DFT results

- RbPbMnBr5 (C2/c): r2SCAN+U+rVV10 maximum spin moment within an atomic sphere 4.43 μB
- Rb2Fe2O(AsO4)2 (Pnma): r2SCAN+U maximum spin moment within an atomic sphere 3.94 μB, average spin splitting within 1 eV below the valence band maximum 0.001 eV, average spin splitting within 1 eV above the conduction band minimum 0.00 eV, energy difference E_non-AM − EAM between the most stable non-altermagnetic and altermagnetic orders 0.0 meV per magnetic atom
- NpSe3 (P21/m, #11): r2SCAN+rVV10 maximum spin moment within an atomic sphere 3.07 μB
- Cu6CrO8 (Fm-3m): r2SCAN+U maximum spin moment within an atomic sphere 2.11 μB
- NiSn2F6 (C2/c, #15): r2SCAN+U maximum spin moment within an atomic sphere 1.75 μB
- Rb2U3WO12 (C2/m, #12): r2SCAN+U maximum spin moment within an atomic sphere 0.90 μB, energy difference E_non-AM − EAM between the most stable non-altermagnetic and altermagnetic orders -0.3 meV per magnetic atom
- BaCu2(AsO4)2 (P-1): r2SCAN+U maximum spin moment within an atomic sphere 0.70 μB
- TaVS4 (P2/m, #10): r2SCAN+rVV10 maximum spin moment within an atomic sphere 1.41 μB
- Mn2Pd8Bi (C2/m, #12): r2SCAN maximum spin moment within an atomic sphere 4.15 μB
- VPd4Cu (Pmmm, #47): r2SCAN maximum spin moment within an atomic sphere 1.49 μB
- BaMnO2Se (Cmcm): r2SCAN maximum spin moment within an atomic sphere 2.55 μB
- La5Fe3Al2 (I213, #199): r2SCAN maximum spin moment within an atomic sphere 2.36 μB
- Ti3Cr2Si3 (P63/mcm, #193): r2SCAN maximum spin moment within an atomic sphere 1.24 μB, energy difference E_non-AM − EAM between the most stable non-altermagnetic and altermagnetic orders -18 meV per magnetic atom
- LaFeTeO6 (P-31c, #163): r2SCAN+U maximum spin moment within an atomic sphere 4.02 μB
- Sr2Ag2NpS5 (C2/m, #12): r2SCAN maximum spin moment within an atomic sphere 2.98 μB
- UPb (I41/amd, #141): r2SCAN maximum spin moment within an atomic sphere 2.79 μB